Simulation summary

compound & symmetry & case & method & result \\
\hline
trigonal barium yttrium sulfide (Ba₂YS₃) & P-3m1, No. 164 & (10-10) face, 14.4 Å thick & DFT (PBEsol) & DOS near E_F (about ±0.2 eV) 0.325 states/eV per atom \\
tetragonal V₄CrCo intermetallic & P4/mmm, No. 123 & (110) face, 4.1 Å thick & HSE06 hybrid DFT & DOS near E_F (about ±0.2 eV) 0.999 states/eV per atom \\
HfPdNiAl & P-3m1 & (10-10) surface, 10.8 Å film & HISS & DOS near E_F (about ±0.2 eV) 0.382 states/eV per atom \\
Hf2TaSn2Se10 & C2/m & sheet, 1 layer & rVV10 & DOS near E_F (about ±0.2 eV) 0.187 states/eV per atom \\
Ta7Mo & - & (100) film, about 9 Å thick ({110} on the underlying cubic axes), with Cr for the outermost Mo & r2SCAN meta-GGA & DOS near E_F (about ±0.2 eV) 1.134 states/eV per atom \\
tetragonal MgCeSn₂ intermetallic & I-42m, No. 121 & (101) face, 13.5 Å thick & DFT (PBEsol) & DOS near E_F (about ±0.2 eV) 2.273 states/eV per atom; degree of spin polarisation around E_F 71.56 %; largest single-site spin moment (m_max) 0.799 μB \\
niobium chromium silicide (Nb₄CrSi₃) & - & (101) slab, ~9 Å thick & r2SCAN meta-GGA & DOS near E_F (about ±0.2 eV) 0.605 states/eV per atom \\
tetragonal Mo₄Cr intermetallic & I4/m, No. 87 & (110) face, 9.7 Å thick & r2SCAN meta-GGA & DOS near E_F (about ±0.2 eV) 0.857 states/eV per atom \\